r2SCAN predicts that LiPtCuSi in F-43m has a mass density of 9.56 g cm⁻³, a cohesive energy of 4.41 eV/atom and a DOS at E_F of 0.31 per eV per atom.
r2SCAN with spin-orbit coupling predicts that LuAgSe2 in R3m has a r2SCAN+SOC band gap of 1.49 eV.
r2SCAN gives hexacelsian (BaAl2Si2O8) in P-3c1 (temperature: 300) a κ_L along the highest-κ direction at room temperature (r2SCAN, BTE) of 5.06 W m⁻¹ K⁻¹, a lattice contribution to the thermal conductivity at room temperature (directional average, single isotope per element, r2SCAN + BTE) of 4.01 W m⁻¹ K⁻¹, a r2SCAN BTE 4ph share of heat-carrying phonon scattering at room temperature of 15 % and a mean free path above which phonons carry half of the heat at room temperature (Boltzmann transport, r²SCAN) of 5.6 nm.
r2SCAN+rVV10 gives CaZr2I4Cl2 in P-3m1 a volume of 30 Å^3/atom.
PBEsol, from the optical spectrum predicts that LiCaCd in Imma (wavelength: 633, thickness: 10) has a conduction-electron plasma energy of 5.19 eV.
r2SCAN predicts that LuNi2Si2 in I4/mmm has a photon-energy span of the hyperbolic band of 0.00 eV, a chroma in the L*a*b* color space of 9, a lightness in CIE L*a*b* colour space of 72, an a* value of 6, a b* (yellowness/blueness) of 8 and a smallest principal value of ħω_p of 4.68 eV.
r2SCAN predicts that ordered Hg0.25Zn0.75Se in I-42m has a net magnetic moment μ of 0.0 μB/atom.
PBE gives Hf2Ir2GeTe in P-4m2 a volume of 20 Å^3/atom.